Ni₃N in Pm3̄m, No. 221 by r²SCAN → crystallographic density Dx 6.51 g/cm³, signed distance to the hull of all other phases (positive above) 241 meV atom⁻¹, energy of cohesion 4.45 eV atom⁻¹, Fermi-level density of states 0.87 per eV per atom; vs experiment: Ni3N (P6322): density 7.916 g/cm³ (X-ray density)
KBaP₃O₉ in P1̄, No. 2 by r2SCAN+rVV10 → G 23 GPa, Young modulus 58 GPa
(010) Ba₂SrO₃ surface in Immm, No. 71 by r²SCAN → γ_surf 0.46 J/m^2
LiSc₂O₃ in C2/m, No. 12 by derived from r2SCAN and from the RPA on formation and cohesion (on r2SCAN's orbitals) → absolute difference between the RPA and DFT formation energies 0.03 eV atom⁻¹